Computed values

At the DFT (LDA) level, Ga2NAs (R3m) (at 3 GPa) shows a volume of 16 Å³ per atom. At the vdW-DF3-opt2 level, SrAgPd2Ga (I-4m2) shows a volume of 21 Å³ per atom. According to DFT (LDA), orthorhombic Ta-Nb-Mo compound Ta4Nb2Mo (No. 65) has a volume of 17 Å³ per atom. According to DFT (LDA), monoclinic Sn2PbGeSe2Te2 (No. 6) (biaxially strained by +1.6% in the (001) plane) has a volume of 28 Å³ per atom.